## cubic yttrium oxide [Ia-3, #206], Fe substituting for Y (Fe_Y), most favourable atomic arrangement for each defect charge
HSE results
remark: not checked against measurements
(0/-) thermodynamic transition level above the valence band edge: 3.34 eV
pressure coefficient of the (0/-1) charge transition level with respect to the valence band edge: 46 meV/GPa
pressure coefficient of the (0/-1) transition level relative to the conduction band, as depth below the CBM: -17 meV/GPa

## dissociation of [Ce(C3H3O4)(H2O)7]³⁺ into [Ce(C3H3O4)(OH)(H2O)6]²⁺ and H⁺ in water, ligand, in any protonation state: malonate
ωB97M-V/SMD//B3LYP-D4 with no outer waters and a literature proton hydration energy results
remark: this method missed its lab check; the method's mean absolute error on like measurements is 4.1 log units
acid dissociation constant (pKa) at 25 °C: -7.2
standard molar Gibbs energy of reaction at 25 °C: -41.3 kJ/mol

## few-layer WS2 (5 layers, AbA BcB AbA CaC AbA stacking order), atomic planes listed from the bottom, A/B/C for anions and a/b/c for cations
optB86b-vdW results
remark: not checked against measurements; this method probably binds layers somewhat too strongly
interlayer adhesion energy per interface: 25.10 meV/Å²

## InP [F-43m], ordered alloy with B on 1 of 8 In sites, neutral In7BP8 cell of symmetry F-43m, in tension along [111], other stresses relaxed
RPBE results
remark: the structure may change to another form before the highest stress
true stress σ at a tensile strain of 19.7%: 7.80 GPa
true stress σ at a tensile strain of 22.2%: 7.66 GPa
true stress σ at a tensile strain of 24.7%: 6.94 GPa

## gaseous Zr(NMe2)3(O2CH), name: tris(dimethylamido)(formato)zirconium
PBE0-D3(BJ)//ωB97X-D3(BJ) results
remark: not checked against measurements
IP_vert: 7.49 eV
adiabatic ionisation potential (AIP): 6.68 eV

## antiparallel-oriented AlSe-on-SnS2 heterobilayer (GaSe-type AlSe), AbC-BaaB, atomic planes listed from the bottom, A/B/C for anions, layers strained to share one in-plane unit cell
rev-vdW-DF2 results
remark: not checked against measurements
change in electrostatic potential from the bottom vacuum to the top vacuum: 99.2 mV
interlayer shear mode of rigid layers: 16.3 cm^-1
layer-breathing mode (LBM) frequency for rigid layers: 31.0 cm^-1

## amorphous Ga-Zn oxide (Ga:Zn = 1:1), O atom (neighbours Ga at 1.82 Å (which has 4 O), Zn at 1.91 Å (4 O), Zn at 2.04 Å (4 O)), defect-free, quenched sample 7, 1 eV broadening, energy scale calibrated to ZnO's measured peak
r2SCAN with a full core hole results
remark: not checked against measurements; a learned potential made the glass
peak absorption cross section at the oxygen K edge (1st peak out of 3): 0.91 Mb
O K-edge absorption cross section at the 2nd of 3 peaks: 1.11 Mb
O K-edge XANES intensity at the top of peak 3 of 3 (as a cross section): 0.42 Mb

## bare C54-TiSi2(001), N atom (bonded to 2 C and W) of intact adsorbed W(NtBu)2(NMe2)2, coverage 0.64 per nm²
PBEsol ΔSCF on r2SCAN+rVV10 geometries results
remark: its lab check passed, but had no case like this; the thin slab distorts; the surface is metastable, as it has a lower form; partly dissociated, with a bond stretched by over 18%; a bond of the surface opens
E_B(N 1s) (E_F = 0, calibrated to one experimental line): 397.88 eV

## uncoated AlN(10-10) substrate, ordered monolayer of the thiol C11H25NS (R-SH → RS* + H*, R = 11-aminoundecyl, H* on a surface anion), coverage 3.24 molecules nm⁻², 1 per surface cell
optB88-vdW on rev-vdW-DF2 geometries results
remark: this kind of calculation missed its lab check; such changes were mostly too negative
ΔΦ (vacuum level shift, no band bending): -1.81 eV

## W2C [P-31m], La on W's site
optB86b-vdW on r2SCAN geometries results
remark: not checked against measurements
solution energy of La relative to bulk La and bulk W: 2.98 eV

## (110) surface of silicon with every outermost atom terminated by a single hydrogen atom, etch step (*Si)(*SiH)2SiCl + HF(g) → (*Si)(*SiH)SiClF + *SiH2 (HF breaking the Si-Si chain bond), 1.25 nm² surface cell
transition-state theory on r2SCAN+rVV10 results
remark: this method missed its lab check on barriers
log10 reaction rate (s⁻¹ per free site, from gas, 1 Torr, 25 °C): -27.5
log10 reaction rate (s⁻¹ per free site, from gas, 1 Torr, 250 °C): -14.5
log10 reaction rate (s⁻¹ per free site, from gas, 1 Torr, 600 °C): -7.4
common logarithm of the rate coefficient in s⁻¹ for crossing the barrier from the adsorbed state at 25 °C: -21.9
common logarithm of the rate coefficient in s⁻¹ for crossing the barrier from the adsorbed state at 250 °C: -7.5

## Si–N bond-breaking reaction of the SiCN model cluster Si(CH3)2(NH2)-NHSiH3 with HF and HCl in water, 3 additional explicit water molecules, 1 M preassociated etchant, associative pathway
r2SCAN-D4/SMD//B3LYP-D4 results
remark: this method missed its lab check
Gibbs free energy of association of the separated reactants into the reactant complex at 25 °C: -41.7 kJ/mol
free energy of activation from the separated reactants to the first transition state at 25 °C (Si–F bond formation with 3 hydrogen transfers): -9.0 kJ/mol
Gibbs free energy at 25 °C of adduct intermediate Int1 referenced to the infinitely separated reactants: -37.4 kJ/mol
Gibbs free energy change from the separated reactants to the second intermediate, an adduct, at 25 °C: -68.2 kJ/mol
relative Gibbs energy of the post-reaction complex (25 °C, separated reactants as zero): -96.9 kJ/mol

## first intermediate in the aqueous oxidation of the Ge-Sn bond of GeF3-SnH3 (a cluster model of GeSn) by H2O2, 3 further explicit waters, etchant at 1 mol/L, multistep oxidation; at this point: adduct
B3LYP-D4/C-PCM results
Ge(central)–Sn(leaving) bond length: 2.650 Å
length of the new Ge-O bond: 2.212 Å
angle of the new bond relative to the bond to the leaving group: 90 degrees

## CaMgSi2O6 in non-crystalline form, one H2O molecule, at the TS, bottleneck of one cell, d(center–nearest atom) = 1.93 Å in the unperturbed host, guest–host d_min = 1.53 Å for H···O
r2SCAN+rVV10 results
remark: a learned potential made the glass; bonds of the glass change; for the intact gas, which may also react with the glass; a lower path may be missing
maximum guest harmonic frequency in the frozen-host approximation: 3060 cm^-1
2nd largest harmonic wavenumber of the guest species with the host immobilized: 2640 cm^-1
rigid-host harmonic frequency ω of guest mode 3 (in descending order of frequency): 1570 cm^-1
ω_harm of the guest (4th highest mode, fixed host): 1030 cm^-1
ω_harm of the guest (5th highest mode, fixed host): 980 cm^-1
ω_harm of the guest (6th highest mode, fixed host): 840 cm^-1

## cubic ruthenium monosilicide (RuSi) [Pm-3m, #221], Na diffusion by exchange with a vacancy, substituting for Ru, as a complex with a vacant Ru site
r²SCAN results
remark: not checked against measurements
vacancy–solute binding energy, positive for attraction: 0.26 eV

## interstitial O beneath the Si-terminated (011) surface of MnP-type RhSi, lattice axes b < a < c, O coverage 5.1 nm⁻² (4 atoms per cell), most weakly bound adatom in its most stable site between 2.15 and 4.3 Å deep, other adatoms remaining on the surface
rev-vdW-DF2 results
remark: a host atom moved far off its site
z(O) − z(top atoms of clean surface): -3.52 Å
shortest O–Si distance: 1.77 Å
minimum separation between this O and the remaining O adatoms: 5.99 Å
O Bader charge: -1.48 e

## amorphous In-Ga mixed oxide with a molar In-to-Ga ratio of 2:1, O atom (bonded to 3 In at 2.07 to 2.20 Å), pristine, quenched model 4
HSE06 on r2SCAN geometries results
remark: such values missed their lab check; a learned potential made the glass
¹⁷O C_Q: 2.76 MHz

## MgZnO2 [Pmc21], Sn on Zn's site, an ordered alloy, with the pure elements as reservoirs
r2SCAN with HSE06 band edges results
remark: an unsure finite-size correction; not checked against measurements
formation energy ΔE_f with the Fermi level at the center of the bandgap: 0.30 eV
most stable charge state with the Fermi level at midgap: 2 e

## clean (001)-oriented monoclinic HfO2 surface, surface Hf atom (bonded to 6 O, and to O of the adsorbate; 1.0 Å below the adsorbate-free surface's top heavy atom) beside reacted Si(OEt)4 (split into C6H15O3Si (on Hf and O) and C2H5O (on Hf)), adsorption density 0.95 nm⁻²
r2SCAN ΔSCF on r2SCAN+rVV10 geometries results
remark: its lab check passed, but had no case like this; the surface is metastable, as it has a lower form; its calibration, in a metal, may not carry over; other products may be lower; less sure for a transition metal in a compound
Hf 4f7/2 core ionization energy (relative to the vacuum level of the surface with no adsorbate, calibrated using one experimental peak): 21.96 eV

## hexagonal La2O3 [P-3m1], Sr on La's site, net spin 2 μB at charge +1 and 1 μB at charge 0
DD-r2SCAN results
remark: the same atoms are lower as another defect; the host also self-traps holes; such values missed their lab check
vertical absorption energy for exciting a valence band electron to the defect at charge +1: 2.04 eV

## monoclinic zirconia, Cl substituting for O adjacent to Nb substituting for Zr (Cl_O–Nb_Zr), charge 0, spin 1, on the O site with 3 Zr at a mean 2.09 Å, about C1 symmetry, nucleus: Nb with 6 O at 2.11 to 2.24 Å and 1 Cl at 2.36 Å, part of the defect and with the most spin
HSE results
remark: transition-metal guests' couplings missed their lab check; much of the isotropic part may be the PAW potential's error; the PAW potential put a test molecule's isotropic part far off; the orbital term is left out, and may be large
isotropic part of the ⁹³Nb hyperfine tensor: -236 MHz

## elementary step SiCl2* → SiCl* + Cl* on the Si termination of Mo3Si(110) at 14.8 nm⁻² N precoverage, surface cell area 1.35 nm²
optB88-vdW//rev-vdW-DF2 results
remark: the same calculation in rev-vdW-DF2 missed its lab check on clean surfaces' barriers; the surface itself rearranges; the layer has a lower arrangement that the search missed; may include a further rebuilding of the surface
reaction barrier measured from the adsorbed reactant: 0.69 eV

## amorphous Ga-Zn mixed oxide with a molar Ga-to-Zn ratio of 1:2, O atom (bonded to 5 Zn; to 4 Zn without the defect; 3.20 Å from the defect) at interstitial H (charge +1; as a hydroxyl; nearest metals Zn at 2.4 Å, Zn at 2.5 Å, Ga at 2.6 Å, Zn at 2.7 Å and Ga at 3.4 Å)
r²SCAN results
remark: not checked against measurements; a learned potential made the glass; includes a lasting rearrangement of the glass; without the cell's charged background, about 0.2 eV higher per unit of positive charge; with the core hole its sign may differ
initial-state O 1s core-level shift (CLS) from the mean O binding energy in the defect-free film: 0.56 eV
ΔE_B(O 1s, initial state) with respect to the same site in the defect-free cell: 0.32 eV

## diamond-cubic germanium, substitutional B impurity adjacent to a substitutional Si impurity (B_Ge–Si_Ge), at the measured lattice, charge -1, C3v symmetry, local vibrational mode: the 4th highest of 4
r²SCAN results
ν_harm: 324 cm^-1
harmonic LVM frequency ω with ³⁰Si instead of ²⁸Si as the defect Si atom: 318 cm^-1
harmonic LVM frequency for ¹⁰B instead of ¹¹B at the defect B site: 326 cm^-1